compound	symmetry	system	method	remark	result
wurtzite zinc oxide	-	silver dopant on a zinc site neighboring a magnesium dopant on a zinc site, charge +1, spin 1, about C1 symmetry, nucleus: Mg with 4 O at 1.93 to 1.96 Å, part of the defect, 3.35 Å from the atom with the most spin	hybrid DFT (HSE06)	-	²⁵Mg quadrupolar coupling constant CQ -2.91 MHz; quadrupolar asymmetry parameter ηQ 0.52; net spin within the atom's Voronoi cell -0.002 electrons
alpha-alumina	-	calcium dopant on an aluminum site neighboring a magnesium dopant on an aluminum site, charge -1, spin 1/2, about C1 symmetry, nucleus: Mg with 6 O at 1.91 to 2.21 Å, part of the defect, 1.99 Å from the atom with the most spin	PBEsol on HSE06 geometries	-	²⁵Mg quadrupolar coupling constant CQ 6.91 MHz; net spin within the atom's Voronoi cell -0.001 electrons
zinc-blende boron nitride	-	carbon dopant on a nitrogen site neighboring a magnesium dopant on a boron site, charge +1, spin 1/2, about C1 symmetry, nucleus: Mg with 3 N at 1.86 to 1.93 Å and 1 C at 1.92 Å, part of the defect, 1.93 Å from the atom with the most spin	hybrid DFT (HSE06)	probably depends on the cell's size	²⁵Mg quadrupolar coupling constant CQ 14.5 MHz; quadrupolar asymmetry parameter ηQ 0.80; net spin within the atom's Voronoi cell 0.018 electrons; atomic s spin population ρs (PAW sphere) -0.004 electrons; p contribution to the site's PAW-sphere spin magnetisation 0.009 electrons; d-projected spin magnetization within the atom's PAW sphere 0.010 electrons
ordered Hf0.5Zr0.5O2	Pc	magnesium dopant on a hafnium site neighboring a silicon dopant on a hafnium site, polar orthorhombic phase, Hf and Zr in alternate (001) planes, charge -1, spin 1/2, about C1 symmetry, nucleus: Mg with 6 O at 2.02 to 2.42 Å, part of the defect, 5.24 Å from the atom with the most spin	r²SCAN on HSE06 geometries	this charge is never the stable one	²⁵Mg quadrupolar coupling constant CQ 5.32 MHz; net spin within the atom's Voronoi cell 0.000 electrons
β-silicon nitride	-	magnesium dopant on a silicon site neighboring antisite silicon on the nitrogen sublattice, charge 0, spin 1/2, on the N site with 3 Si at a mean 1.73 Å, about Cs symmetry, nucleus: Mg with 3 N at 2.12 to 2.18 Å and 1 Si at 2.45 Å, part of the defect, 2.53 Å from the atom with the most spin	PBEsol on HSE06 geometries	-	²⁵Mg quadrupolar coupling constant CQ -15.5 MHz; net spin within the atom's Voronoi cell 0.129 electrons
rock-salt magnesium oxide	-	boron dopant on a magnesium site neighboring a titanium dopant on a magnesium site, charge +2, spin 1/2, about C1 symmetry, nucleus: Mg with 6 O at 2.07 to 2.24 Å, 2.94 Å from the atom with the most spin	r²SCAN on HSE06 geometries	-	²⁵Mg quadrupolar coupling constant CQ 5.78 MHz; net spin within the atom's Voronoi cell 0.003 electrons
monoclinic hafnium oxide	P21/c	magnesium dopant on a hafnium site neighboring a tantalum dopant on a hafnium site, charge -2, spin 1/2, about C1 symmetry, nucleus: Mg with 6 O at 2.04 to 2.26 Å, part of the defect, 3.15 Å from the atom with the most spin	DD-PBE0 on HSE06 geometries	-	²⁵Mg quadrupolar coupling constant CQ 3.13 MHz; net spin within the atom's Voronoi cell 0.001 electrons
wurtzite GaN	P63mc	B on Ga's site next to Mg on Ga's site, charge 0, spin 1/2, about C1 symmetry, nucleus: Mg with 4 N at 2.03 to 2.13 Å, part of the defect, 3.81 Å from the atom with the most spin	DD-PBE0 on HSE06 geometries	-	²⁵Mg quadrupolar coupling constant CQ 4.72 MHz; net spin within the atom's Voronoi cell 0.000 electrons
beta-gallium oxide	C2/m	magnesium dopant on a gallium site neighboring a zinc dopant on a gallium site, charge 0, spin 1, on the Ga site with 4 O at a mean 1.84 Å and the Ga site with 6 O at a mean 2.00 Å, about C1 symmetry, nucleus: Mg with 6 O at 2.01 to 2.13 Å, part of the defect, 2.07 Å from the atom with the most spin	hybrid DFT (HSE06)	the ground state is unsure	²⁵Mg quadrupolar coupling constant CQ -4.43 MHz; quadrupolar asymmetry parameter ηQ 0.84; net spin within the atom's Voronoi cell -0.004 electrons; atomic s spin population ρs (PAW sphere) -0.001 electrons; p contribution to the site's PAW-sphere spin magnetisation -0.001 electrons
alpha-quartz SiO2	P3221	Hf on Si's site next to Mg on Si's site, charge -1, spin 1/2, about C1 symmetry, nucleus: Mg with 4 O at 1.83 to 2.03 Å, part of the defect, 2.03 Å from the atom with the most spin	r²SCAN on HSE06 geometries	HSE06, which gave the structure, may spread the hole too far	²⁵Mg quadrupolar coupling constant CQ -21.8 MHz; net spin within the atom's Voronoi cell -0.006 electrons